DFT results

We ran r2SCAN with half a core hole on an O atom (neighbours Ga at 1.83 Å (which has 4 O), Zn at 1.92 Å (4 O), In at 2.12 Å (5 O)) in amorphous mixed oxide of indium, gallium and zinc in the atomic proportions 5:1:3 (pristine structure from quench run 2, 1 eV line broadening, absolute energy scale set by the measured peak of ZnO) (remark: not checked against measurements; a learned potential made the glass) and found that its O K-edge XAS peak cross-section (1st of 3 peaks) is 1.11 Mb, its O K-edge XAS peak cross-section (peak 2 of 3) is 1.21 Mb and its O K-edge NEXAFS cross section at the 3rd of 3 maxima is 0.45 Mb. When an O atom (neighbours Ga at 1.82 Å (which has 4 O), Zn at 1.97 Å (4 O), In at 2.08 Å (6 O)) in amorphous mixed oxide of indium, gallium and zinc in the atomic proportions 1:1:4 (pristine structure from quench run 4, 1 eV line broadening, absolute energy scale set by the measured peak of ZnO) is calculated with r2SCAN with half a core hole (remark: not checked against measurements; a learned potential made the glass), the O K-edge XAS peak cross-section (1st of 4 peaks) is 0.95 Mb, the O K-edge XAS peak cross-section (peak 2 of 4) is 1.09 Mb, the O K-edge NEXAFS cross section at the 3rd of 4 maxima is 0.65 Mb and the O K-edge XAS intensity at the top of peak 4 of 4 (as a cross section) is 0.47 Mb. We ran r2SCAN with half a core hole on an O atom (neighbours Ga at 1.91 Å (which has 5 O), Ga at 1.94 Å (4 O), Zn at 2.04 Å (4 O), In at 2.14 Å (6 O)) in amorphous mixed oxide of indium, gallium and zinc in the atomic proportions 1:2:1 (pristine structure from quench run 4, 1 eV line broadening, absolute energy scale set by the measured peak of ZnO) (remark: not checked against measurements; a learned potential made the glass) and found that its O K-edge XAS peak cross-section (1st of 3 peaks) is 1.20 Mb, its O K-edge XAS peak cross-section (peak 2 of 3) is 0.57 Mb and its O K-edge NEXAFS cross section at the 3rd of 3 maxima is 0.48 Mb. When an O atom (neighbours Ga at 1.81 Å (which has 4 O), In at 2.12 Å (5 O), In at 2.12 Å (6 O)) in amorphous InGaO_x (In/Ga = 1/1) (1 eV broadening applied, energies calibrated with the experimental ZnO peak, for defect-free quenched realization 2 after reorganising to a lower-energy structure) is calculated with LAK with a full core hole on r2SCAN geometries (remark: not checked against measurements; a learned potential made the glass), the O K-edge XAS peak cross-section (1st of 4 peaks) is 0.94 Mb, the O K-edge XAS peak cross-section (peak 2 of 4) is 0.89 Mb, the O K-edge NEXAFS cross section at the 3rd of 4 maxima is 0.41 Mb and the O K-edge XAS intensity at the top of peak 4 of 4 (as a cross section) is 0.45 Mb.